DFT results

Q: What does LDA give for hexagonal Ag2O (P-3m1)?
A: The DOS within ~0.4 eV of EF is 0.564 states/eV per atom.

Task: estimate the PBE+D3 result for Si replacing Al (next to 12 Al) in trigonal Zn-Al compound ZnAl₂ (#164) (1 in 16).
Answer: DOS within ~0.4 eV of EF 0.361 states/eV per atom

Q: What does r2SCAN give for B substituting for C in HfWCN (P3m1) (1 in 9)?
A: The DOS within ~0.4 eV of EF is 0.380 states/eV per atom.

Q: What does PBE give for B replacing C (site 1 of 2) in monoclinic HfZr₄C₂N₃ (#8) (1 in 6) (remark: doubtful: the average over energy may be far from the value at the Fermi level itself, and can even change the other way)?
A: The DOS within ~0.4 eV of EF is 0.251 states/eV per atom.

Q: What does PBEsol give for Sn replacing In (site 1 of 2) in trigonal In₂GaSb₃ (indium gallium antimonide) (#156) (1 in 8)?
A: The DOS within ~0.4 eV of EF is 0.138 states/eV per atom.

Task: estimate the LDA result for O substituting for N (site 3 of 3) in Ti4NbN5 (Immm) (20% O).
Answer: DOS within ~0.4 eV of EF 0.465 states/eV per atom

Q: What does r2SCAN give for tetragonal BaPtSi₃ (barium platinum silicide) (#107)?
A: The DOS within ~0.4 eV of EF is 0.310 states/eV per atom.

Q: What does revPBE give for tetragonal YTiSi (yttrium titanium silicide) (#129)?
A: The DOS within ~0.4 eV of EF is 1.058 states/eV per atom.

Task: estimate the PBE result for Hf5NbC2N4 (P-3m1).
Answer: DOS within ~0.4 eV of EF 0.298 states/eV per atom

Task: estimate the GFN1-xTB (tight binding) result for hexagonal TiMoS₄ (titanium molybdenum sulfide) (#187) (remark: doubtful: it relaxed to a cell whose proportions differ from the given one's by over 8%).
Answer: DOS within ~0.4 eV of EF 0.435 states/eV per atom

Q: What does LDA give for cubic La₃Pd₃As₄ (lanthanum palladium arsenide) (#220)?
A: The DOS within ~0.4 eV of EF is 0.803 states/eV per atom.

Q: What does PBEsol give for As replacing Si in α-Pt₂Si (1 in 8)?
A: The DOS within ~0.4 eV of EF is 0.267 states/eV per atom.

Q: What does r2SCAN+D4 give for a neutral Eu vacancy in EuB6 (Pm-3m) (28-atom cell) (remark: doubtful)?
A: The DOS within ~0.4 eV of EF is 0.276 states/eV per atom and the spin polarisation of the electronic states near the Fermi level is 72.43 %.

Q: What does rev-vdW-DF2 give for Mo substituting for Nb in YNbSe4 (P2/m) (1 in 4)?
A: The DOS within ~0.4 eV of EF is 0.358 states/eV per atom.

Q: What does PBEsol give for the neutral Si vacancy in orthorhombic YAlSi (yttrium aluminum silicide) (#63) (36-atom cell)?
A: The DOS within ~0.4 eV of EF is 0.333 states/eV per atom.

Task: estimate the LDA result for neutral antisite Sn on the Ti sublattice in monoclinic TiSnSe₂Te₂ (#6) (24-atom cell).
Answer: DOS within ~0.4 eV of EF 0.452 states/eV per atom

Task: estimate the PBEsol result for P replacing C in trigonal TaNbCN (#156) (1 in 9).
Answer: DOS within ~0.4 eV of EF 0.380 states/eV per atom

Task: estimate the WC result for Zr₂AlN MAX phase.
Answer: DOS within ~0.4 eV of EF 0.377 states/eV per atom

Task: estimate the PBEsol result for Ge replacing Si (next to 2 Hf, 6 Si and 4 Ti) in monoclinic HfTi₃Si₈ (hafnium titanium silicide) (#5) (1 in 24).
Answer: DOS within ~0.4 eV of EF 0.284 states/eV per atom

Task: estimate the r2SCAN+D3(BJ) result for Zr3PtS4Te4 (Pm).
Answer: DOS within ~0.4 eV of EF 0.174 states/eV per atom

Q: What does optB88-vdW give for NbWS2Se2 (P-6m2)?
A: The DOS within ~0.4 eV of EF is 0.393 states/eV per atom.

Q: What does PBEsol give for Sb replacing S (site 4 of 4) in monoclinic Sn₄S₅TeSe₂ (#8) (1 in 10)?
A: The DOS within ~0.4 eV of EF is 0.226 states/eV per atom.

Task: estimate the GFN1-xTB (tight binding) result for a neutral Si-on-C antisite (site 3 of 4) in Ge5Si3C4 (Pm) (24-atom cell).
Answer: DOS within ~0.4 eV of EF 0.077 states/eV per atom

Q: What does PBEsol give for the neutral Sr vacancy (11-fold site) in orthorhombic LiSr₂Ge₃ (lithium strontium germanide) (#58) (48-atom cell)?
A: The DOS within ~0.4 eV of EF is 0.273 states/eV per atom.